Simulation summary

- uranium tin nitride USnN in P4/nmm: r²SCAN number of 5p electrons per tin atom in filled states 2.5, barycentre of the filled part of the Sn 5p band referenced to the Fermi energy -2.43 eV, number of 2p electrons per nitrogen atom in filled states 3.7, barycentre of the filled part of the N 2p band referenced to the Fermi energy -4.04 eV
- Ba3In2(AsO4)4 in P21/c: r²SCAN electron effective mass m* 0.43 m0
- strontium iron platinum oxide Sr2FePtO6 in P21/c: HSE06 largest magnitude of the magnetisation integrated over one Fe-centred atomic sphere 3.98 μ_B, largest magnitude of the magnetisation integrated over one Pt-centred atomic sphere 0.45 μ_B, largest magnitude of the magnetisation integrated over one O-centred atomic sphere 0.21 μ_B
- Mg-Rh-Ag compound Mg4Rh2Ag in R-3m: r²SCAN heat of formation -0.3 eV atom⁻¹
- platinum vanadium telluride PtVTe2 in P21/c: r2SCAN+rVV10 Pt–Te nearest-neighbor distance 2.60 Å, V–Te nearest-neighbor distance 2.73 Å
- Mg-Ir-Pt compound MgIrPt2 in Cmmm: r²SCAN Ir 5d projected DOS at the Fermi level (states/eV per Ir atom) 1.07, Pt 5d projected DOS at the Fermi level (states/eV per Pt atom) 0.57
- RbK2CuF6 in P21/c: r2SCAN shifted to the HSE06 gap threshold energy for direct absorption of 1 per micrometer 4.32 eV, calculated onset–gap separation (E_onset − E_gap) 0.00 eV, threshold energy for direct absorption of 10 per micrometer 5.20 eV, optical absorption coefficient for vertical transitions at a wavelength of 589 nm 0.00 per μm, ideal solar cell efficiency η (thickness L = 0.5 μm, direct absorption) 0.0 %
- cesium lanthanum plutonium sulfide Cs2LaPuS4 in P2/m: r2SCAN+rVV10 shifted to the HSE06 gap long-wavelength index of refraction 2.14, high-frequency dielectric constant 4.58, refractive index n (λ = 589 nm) 2.27, optical anisotropy Δn in the long-wavelength limit 0.134, birefringence (λ = 589 nm) 0.213, threshold energy for direct absorption of 1 per micrometer 2.43 eV